DFT results

1. tetragonal TaV₄Mo₅ (space group P4/mmm): PET-MAD-S 1.6 (machine-learned potential) lowest Γ-point phonon frequency excluding acoustic modes (imaginary reported as negative) 46.70 cm⁻¹
2. monoclinic ZrPd₃Ge₃Si (space group Pm), neutral silicon-on-germanium antisite defect (SiGe) (next to 4 Ge, 5 Pd and 1 Zr), 32-atom cell, from the pure elements: HSE06 (remark: doubtful: it includes the strain energy of another functional's geometry) E_form -0.07 eV
3. orthorhombic GaAl₂PAs₂ (space group Immm), (001) face, 17.0 Å film: r2SCAN DOS within ~0.2 eV of EF 0.326 states/eV per atom
4. orthorhombic Sr₂CaAu (space group Pnma), (001) face, 10.7 Å film: r²SCAN+D3(BJ) γ_surf 0.69 J m⁻²
5. tetragonal Cu₂Sn (space group P4/nmm), indium substitutional on tin (InSn), 1 in 8: SG4 (remark: doubtful: it includes the strain energy of another functional's geometry) ΔE_sub 0.31 eV
6. monoclinic K₃InP₂ (space group C2/c), sulfur substitutional on phosphorus (SP), 1 in 8: r²SCAN+D4 ΔE_sub -0.74 eV
7. tetragonal Ta₂MoO₆ (space group P4₂/mnm), (001) face, 12.8 Å film: SCAN+rVV10 (remark: doubtful: it includes the strain energy of another functional's geometry) γ_surf 2.62 J m⁻²
8. monoclinic In₅S₇ (space group C2/m), (110) face, 10.8 Å film: MS-B86bl (remark: doubtful: it includes the strain energy of another functional's geometry) γ_surf 0.22 J m⁻²